When gaseous MnI(CO)2⁻ (quartet, anion of: dicarbonyliodomanganese) is calculated with ωB97X-D3(BJ), the interatomic distance d(Mn-I) is 2.589 Å, the center-to-ligand Mn-C separation is 1.904 Å, the θ(C–Mn–C) is 77 deg and the angle C-Mn-I is 141 deg.